First-principles data

At the PBEsol+SOC level, nickel(II) oxide (space group R-3m, no. 166) (+1.5% uniaxial deformation along [1-100], cell otherwise fixed) (remark: doubtful) shows an electron effective mass of 0.92 m0.

At the WC level, Ga2MgS2Se2 (space group C2, no. 5) (in the MgAl2Se2S2 lattice) shows an electron effective mass of 0.18 m0.

At the HSE level, FeO6RuSr (space group P-31c, no. 163) shows an electron effective mass of 3.05 m0.

At the PBEsol+D3(BJ) level, GaInS2 (space group P3m1, no. 156) shows an electron effective mass of 0.18 m0.

According to rVV10, C4H11NO2Te (space group Pmn2_1, no. 31) has an electron effective mass of 0.86 m0.

According to r²SCAN, HKO2Si (space group Cmcm, no. 63) has an electron effective mass of 1.06 m0.

According to GGA-PBEsol, monoclinic aluminium niobate (uniaxial [010] strain of +1.5%) (remark: doubtful) has an electron effective mass of 1.27 m0.

According to mTASK, AtCl3Si (space group Pmn2_1, no. 31) has an electron effective mass of 2.91 m0.

At the rMS-RPBEl level, Ba3Ge2O6Sr (space group P-3m1, no. 164) (under biaxial strain of +2% in the (10-10) plane) (remark: doubtful) shows an electron effective mass of 0.97 m0.

At the PBEsol+SOC level, YCO (space group C2/m) shows an electron effective mass of 0.78 m0.

According to SCAN+rVV10, Hg2Mg3S4Se (space group R3m, no. 160) ([11-20]–[0001] shear strain: +4.5%) has an electron effective mass of 0.14 m0.

According to GGA-PBEsol, KBrF6 (space group R-3m) (remark: doubtful) has an electron effective mass of 3.12 m0.

According to GGA-PBEsol, CdF4Sr (space group Cmcm, no. 63) has an electron effective mass of 0.52 m0.

At the rVV10 level, As3Cl3S2Se (space group P1, no. 1) (P1-type order, 53% pairs of dissimilar atoms) shows an electron effective mass of 0.42 m0.

At the r²SCAN level, As2B5PSb2 (space group Imm2, no. 44) shows an electron effective mass of 0.38 m0.

At the r²SCAN+D3(BJ) level, zirconium tungstate (space group P-3m1, no. 164) (remark: doubtful: it relaxed to a cell whose proportions differ from the given one's by over 8%) shows an electron effective mass of 0.81 m0.

At the SCAN level, Ga2Si4O11 (space group P-1) shows an electron effective mass of 0.51 m0.

At the WC level, FNa3Te (space group Pm-3m, no. 221) (+1.5% biaxial strain parallel to (001), zero out-of-plane strain) shows an electron effective mass of 0.23 m0.

At the GGA-PBEsol level, RbBrCl2 (space group R-3m) (+2% biaxial strain in the (0001) plane) shows an electron effective mass of 0.95 m0.

At the r²SCAN level, IrO12Y6 (space group R-3, no. 148) (remark: doubtful) shows an electron effective mass of 2.39 m0.

According to rev-vdW-DF2, alpha-germanium monoselenide (uniaxial [010] strain of +1.5%) has an electron effective mass of 0.23 m0.

According to HSE, Al2STe2 (space group Imm2, no. 44) has an electron effective mass of 0.35 m0.

At the r²SCAN level, Al4GaSb5 (space group I-4m2, no. 119) shows an electron effective mass of 0.17 m0.

At the r²SCAN+rVV10 level, C10H14O4Ni (space group P-1, no. 2) (remark: doubtful) shows an electron effective mass of 7.21 m0.

At the GGA-PBEsol level, As2CsKZn2 (space group P-3m1, no. 164) shows an electron effective mass of 0.05 m0.

According to rVV10, C9F5N (space group P-1, no. 2) has an electron effective mass of 1.58 m0.

At the r²SCAN+D3(BJ) level, S4TeTl2 (space group C2/m, no. 12) shows an electron effective mass of 0.37 m0.

According to HSE06+D3, C14H6Mn2O6 (space group P-1, no. 2) (remark: doubtful) has an electron effective mass of 5.70 m0.

According to TASK, Ge2O6Ti (space group P-31m, no. 162) (remark: doubtful) has an electron effective mass of 1.57 m0.

At the GLLB-SC level, CaGe2Te3 (space group Immm, no. 71) (remark: doubtful) shows an electron effective mass of 0.13 m0.

According to HSE06+D3, C3Cl3N3 (space group C2/c, no. 15) (4 GPa) has an electron effective mass of 2.02 m0.

At the GFN1-xTB (tight binding) level, anatase titania ([001]–[110] shear strain: +2.25%) (remark: doubtful) shows an electron effective mass of 1.10 m0. Experiment gives unstrained TiO2 (anatase, I41/amd) an electron mass of 1 m_e (approximate).